Computed values

reaction SiCH2CHCH2* → CH2CHCH2* + Si* on Si-terminated IrSi(011) (axes b < a < c) by optB88-vdW//rev-vdW-DF2 (remark: the same calculation in rev-vdW-DF2 missed its lab check; only an estimate, as no saddle converged) → E_a from the adsorbed reactant 0.40 eV